Task: estimate the r²SCAN result for Ni2CuGa2 in P4/mbm.
Answer: electronic density of states at the Fermi level N(EF) 0.42 per eV per atom

Q: What does r2SCAN+rVV10 give for La6Bi2AsSe3 in C2/m?
A: The electronic density of states at the Fermi level N(EF) is 0.41 per eV per atom.

Q: What does r²SCAN give for BaLaPd2Zn2 in P-3m1?
A: The electronic density of states at the Fermi level N(EF) is 0.71 per eV per atom.

Task: estimate the r²SCAN result for NbZnGa in Amm2.
Answer: electronic density of states at the Fermi level N(EF) 0.23 per eV per atom

Q: What does r²SCAN give for SrZnOsO5 in P-1?
A: The electronic density of states at the Fermi level N(EF) is 0.26 per eV per atom.

Task: estimate the r²SCAN result for LaRhCuGaSn in P4/nmm.
Answer: electronic density of states at the Fermi level N(EF) 0.50 per eV per atom

Task: estimate the r²SCAN result for Ti6IrPt in Pm-3.
Answer: electronic density of states at the Fermi level N(EF) 0.74 per eV per atom

Task: estimate the r²SCAN result for Mg9InBi2 in P4/mmm.
Answer: electronic density of states at the Fermi level N(EF) 0.33 per eV per atom